DFT results

At the HSE06 level, V₇WMo₄Pd₄ in I4mm shows an excess enthalpy over a mechanical mixture of P4/nmm V₂MoPd and P4/nmm W₂MoPd of -34.67 meV atom⁻¹.